Relaxed structures from a DFT study of the reaction GeH4(g) → GeH3* + H* (dissociative adsorption) at the two atoms of one dimer (bare Ge and bare Ge) on clean Si0.75Ge0.25(001)-2×1, strained to the lattice of Si (−1.0%)

They can include metastable forms and reference structures, such as a clean host or a free molecule. Learned potentials proposed many of the starting structures, and made any amorphous part.

A slab (Ge30H36Si83), relaxed in r2SCAN+rVV10 with the first 64 atoms held:
149
Lattice="15.3748 0 0 0 15.3748 0 0 0 25" pbc="T T F"
H 1.922 0.796 6.033
H 5.766 0.796 6.033
H 9.609 0.796 6.033
H 13.453 0.758 6
H 1.922 3.047 6.033
H 5.766 3.047 6.033
H 9.609 3.047 6.033
H 13.453 3.085 6
H 1.922 4.64 6.033
H 5.766 4.64 6.033
H 9.609 4.602 6
H 13.453 4.602 6
H 1.922 6.891 6.033
H 5.766 6.891 6.033
H 9.609 6.929 6
H 13.453 6.929 6
H 1.922 8.446 6
H 5.766 8.483 6.033
H 9.609 8.483 6.033
H 13.453 8.483 6.033
H 5.766 10.735 6.033
H 9.609 10.735 6.033
H 13.453 10.735 6.033
H 1.922 10.773 6
H 1.922 12.327 6.033
H 5.766 12.327 6.033
H 9.609 12.327 6.033
H 13.453 12.327 6.033
H 1.922 14.579 6.033
H 5.766 14.579 6.033
H 9.609 14.579 6.033
H 13.453 14.579 6.033
Si 1.922 1.922 7.009
Si 5.766 1.922 7.009
Si 9.609 1.922 7.009
Ge 13.453 1.922 7.009
Si 1.922 5.766 7.009
Si 5.766 5.766 7.009
Ge 9.609 5.766 7.009
Ge 13.453 5.766 7.009
Ge 1.922 9.609 7.009
Si 5.766 9.609 7.009
Si 9.609 9.609 7.009
Si 13.453 9.609 7.009
Si 1.922 13.453 7.009
Si 5.766 13.453 7.009
Si 9.609 13.453 7.009
Si 13.453 13.453 7.009
Si 0 1.922 8.391
Ge 3.844 1.922 8.391
Si 7.687 1.922 8.391
Si 11.531 1.922 8.391
Ge 0 5.766 8.391
Si 3.844 5.766 8.391
Si 7.687 5.766 8.391
Si 11.531 5.766 8.391
Si 0 9.609 8.391
Si 3.844 9.609 8.391
Si 7.687 9.609 8.391
Si 11.531 9.609 8.391
Ge 0 13.453 8.391
Ge 3.844 13.453 8.391
Si 7.687 13.453 8.391
Si 11.531 13.453 8.391
Si 7.63 3.848 9.75
Si 11.585 3.846 9.736
Si 3.877 7.69 9.739
Si 11.552 11.528 9.737
Si 7.648 0.001 9.752
Si 15.341 0.026 9.781
Si 15.343 3.816 9.77
Si 3.859 3.865 9.778
Si 0.004 7.714 9.77
Ge 7.643 7.685 9.784
Ge 11.553 7.688 9.789
Si 3.86 11.511 9.77
Si 7.678 11.529 9.751
Si 15.37 11.507 9.758
Ge 3.883 15.371 9.834
Ge 11.565 15.373 9.801
Si 1.952 7.695 11.04
Si 9.622 11.523 11.041
Si 1.892 0.01 11.085
Si 1.905 3.838 11.06
Ge 9.617 3.853 11.058
Si 9.594 7.692 11.109
Si 1.921 11.532 11.059
Si 9.562 15.372 11.071
Si 5.751 3.846 11.204
Si 13.453 3.809 11.195
Si 5.724 7.687 11.208
Ge 13.462 11.532 11.212
Ge 5.772 11.552 11.241
Si 5.808 15.351 11.246
Si 13.485 0.008 11.263
Ge 13.5 7.713 11.276
Si 1.905 1.924 12.406
Si 9.603 1.903 12.416
Si 1.912 5.77 12.371
Si 9.62 5.791 12.445
Si 1.928 9.611 12.386
Si 9.618 9.618 12.411
Si 9.595 13.441 12.373
Si 1.922 13.46 12.395
Si 13.409 1.929 12.639
Si 13.506 13.466 12.643
Ge 5.719 1.921 12.656
Ge 13.475 5.71 12.688
Ge 5.717 5.768 12.653
Ge 5.762 9.573 12.696
Si 13.472 9.642 12.708
Si 5.782 13.482 12.691
Si 11.424 2.043 13.933
Si 0.159 5.663 13.934
Si 3.684 5.89 13.941
Si 0.135 9.72 13.916
Si 11.444 9.745 13.921
Si 0.111 13.329 13.934
Ge 11.47 13.354 13.924
Si 7.81 13.546 13.937
Si 3.743 13.596 13.914
Si 3.689 1.822 13.952
Ge 7.774 1.773 13.995
Ge 0.042 2.032 13.973
Si 11.434 5.615 13.958
Ge 7.77 5.928 14.007
Si 3.706 9.437 13.953
Si 7.817 9.498 13.968
Si 10.551 0.02 14.678
Si 2.833 3.859 14.67
Ge 2.883 11.525 14.724
Si 8.69 11.522 14.651
Si 0.967 15.351 14.706
Ge 8.7 3.846 14.825
Si 0.935 7.697 14.81
Ge 10.614 7.69 14.788
Si 0.634 3.887 15.444
Si 0.585 11.52 15.412
Si 10.906 11.517 15.419
Ge 3.255 0 15.541
Si 11.019 3.826 15.459
Si 3.234 7.667 15.466
Si 8.347 15.301 15.453
Ge 8.254 7.762 15.648
H 13.194 7.785 16.149
H 0.285 7.713 16.506
Ge 14.246 7.667 17.241
H 14.223 6.326 17.945
H 14.272 8.864 18.171
